First-principles data

When a gain peak (mostly the O-H stretch of weakly hydrogen-bonded OH bonded to Si; the 2nd highest in wavenumber of 3 such) in the infrared difference spectrum (after less before, reacting groups only, field normal to the surface, 20 cm-1 line width) of the step O-MoOCl3* + H → O-MoOCl2* + HCl (earlier: MoOCl4 binds at O-H and loses Cl as HCl) on α-cristobalite SiO2(101) surface with 4.9 single silanol groups per nm² (A_cell = 1.6 nm²) is calculated with r2SCAN+rVV10 (remark: such values missed their lab check in r2SCAN+rVV10; the product may have lower forms), the harmonic vibrational frequency is 3734 cm-1.
When the band of the antisymmetric Ge-H stretch of GeH3 bonded to Si (4 modes per cell) at the reacting site after the step Ge2H6(g) → GeH3* + GeH3* (at two neighbouring top atoms (bare Si and bare Si)) on otherwise H-saturated Si(111) surface (A_cell = 1.2 nm²) is calculated with rev-vdW-DF2 (remark: the product may have lower forms), the mean harmonic wavenumber weighted by IR intensity is 2066 cm-1.
We ran rev-vdW-DF2 on the band of the Si-N stretch of NH2 bonded to Si (mixed with the motion of the slab's own bonds; the higher in wavenumber of 2 such; 2 modes per cell) at the reacting site after the step Ru(chd)(CO)3 → Ru(chd)(CO)2* + CO (chd = 1,3-cyclohexadiene) on β-Si3N4(0001) functionalized with NH2 at 6.0/nm² and NH at 6.0/nm² (A_cell = 1.5 nm²) (remark: such values missed their lab check in r2SCAN+rVV10; the product may have lower forms) and found that its mean harmonic wavenumber weighted by IR intensity is 841 cm-1.
When the band of the C-O stretch of O bonded to C and Ru (the higher in wavenumber of 2 such; one mode per cell) at the reacting site after the step W(CO)6 → W(CO)5* + CO* on uncovered (0001) face of ruthenium (A_cell = 1.0 nm²) is calculated with r2SCAN+rVV10 (remark: such values missed their lab check in r2SCAN+rVV10; the product may have lower forms), the harmonic vibrational frequency is 1564 cm-1.